When the reaction O-H* + Ru(C6H6)(chd) → O-Ru(C6H6)(chd·H)* (Ru(C6H6)(chd) = (benzene)(1,3-cyclohexadiene)ruthenium) at a full inhibitor layer of acetic acid (bound by AcOH + OH* → C2H3O2* + H2O; 0.7 per nm²) on methylated amorphous SiO2 with 2.8 × 10¹⁴ Si-CH3/cm² and 1.4 × 10¹⁴ OH/cm² (SiOCH model) (1.45 nm² periodic slab model) is calculated with rev-vdW-DF2//r2SCAN+rVV10 (remark: not checked against measurements; one patch of a glass that a learned potential made; the slab may have a lower form), the energy of the adsorbed products relative to the separated reactants is 0.73 eV.

We ran HSE06 ΔSCF on r2SCAN geometries on a Ga atom (neighbours O at 1.81, 1.84, 1.86 and 1.89 Å; nearest metal Zn at 3.12 Å) in InGaZnO4 in a low-density amorphous state at 5.53 g/cm³ (quenched sample no. 8, free of defects) (remark: not checked against measurements; a learned potential made the glass) and found that its Ga 2p chemical shift in binding energy, referenced to the average of all Ga sites in the defect-free film is 0.29 eV.

We ran RPBE//r2SCAN+rVV10 on the etch step (*Si)2SiCl2 + Cl2(g) → (*Si)SiCl3 + *SiCl (Cl2 breaking the Si-Si back bond; once the site has reacted with 1 HCl) on H-terminated Si(100)-(2×1), one H per dimer atom (in-plane supercell area: 1.18 nm2) (remark: not checked against measurements) and found that its pre-reaction adsorption energy, negative for a bound state is 0.17 eV, its energy change from the separated reactants to the product is -1.21 eV and its product energy relative to the isolated reactants, at the most favourable site found is -1.46 eV.

We ran r2SCAN on r2SCAN+rVV10 geometries on an M-phase (P21/c) HfO2 (010) film with 6 layers of metal ions and vacuum on both sides (bare slab subjected to a biaxial strain of +3%) (remark: not checked against measurements) and found that its surface formation energy (mean of both faces, relative to the equally strained crystal) is 1.75 J/m², its energy with respect to strain-free monoclinic bulk (P21/c) is 548.3 meV per cation, its energy of the corresponding bulk at the same strain with respect to unstrained monoclinic (P21/c) bulk is 38.6 meV per cation and its magnitude of the vacuum potential step across the slab is 0.00 eV.

We ran optB88-vdW//rev-vdW-DF2 on H transfer from adsorbed acac to the Ru(10-11) surface to form adsorbed CH3C(O)CHC(CH2)O (acac: acetylacetonate) (remark: the same calculation in rev-vdW-DF2 missed its lab check) and found that its activation barrier relative to the adsorbed reactant is 0.17 eV.

We ran one-shot HSE06 on r2SCAN+rVV10 orbitals and geometries on a freestanding (001)-oriented ZrO2 thin film 6 cation layers thick, cut from the ferroelectric orthorhombic Pca2_1 phase (polar axis ∥ c, 1×2 cell (53 Å²), OH⁻ adsorption on the (+) face and H⁺ adsorption on the (−) face, 3 each per cell) (remark: not checked against measurements; sensitive to the arrangement of H; the k-mesh can miss a band edge) and found that its ionization potential (IP) on the positive-polarization side is 7.75 eV, its ionisation potential at the negatively polarised face is 7.24 eV, its P+ surface electron affinity is 2.41 eV, its electron affinity χ of the negatively poled surface is 1.89 eV and its theoretical band gap (counting any surface states) is 5.35 eV.

We ran transition-state theory on rev-vdW-DF2//r2SCAN+rVV10 on MoO2Cl2 adsorbed on a full inhibitor layer of 3-hexyne (bound by hexyne → C6H9* + ½ H2; 3.3 per nm²), less one molecule per cell, on bare Mo(110) (1.54 nm² cell, gas at 10 Pa) (remark: not checked against measurements; with estimated vibrations) and found that its log10(equilibrium coverage) of the molecularly adsorbed species at 400 °C, as a fraction of sites and with reactions neglected is 0.0.

When the reaction EtI → C2H4I* + H* (by C-H scission; EtI = iodoethane) on clean copper (111) surface (0.88 nm² periodic slab model) is calculated with optB88-vdW//r2SCAN+rVV10 (remark: not checked against measurements), the ΔEr for forming the adsorbed products from the non-interacting reactants, with the surface annealed is 0.09 eV.

We ran ωB97M-V/SMD//B3LYP-D4 on H3PO4-induced Si–Si bond breaking in the water-solvated silicon model cluster SiH3-SiH3 (reactants plus 3 explicit H2O, etchant conc. 1 M, direct non-adduct route) (remark: this method missed its lab check) and found that its Gibbs free energy barrier at 25 °C (largest rise from the reactants or any preceding minimum) is 132.4 kJ mol⁻¹, its log₁₀(k_TST/s⁻¹) per bond (25 °C, [etchant] = 1 M) is -10.4 and its log10 k_Eyring (second order, per bond, k in L mol⁻¹ s⁻¹, dilute limit, 25 °C) is -10.4.